Calculated properties

1. As in place of one Si atom 5.3 Å below the Si-terminated ZrSi2(021) surface, axes c < a < b: rev-vdW-DF2 height of As above the clean surface's top atoms -5.26 Å, displacement of As from the lattice site 0.03 Å, distance from As to the nearest Si 2.67 Å, distance from As to the nearest Zr 2.79 Å, Bader charge of As -0.81 e, largest displacement of a host atom 0.10 Å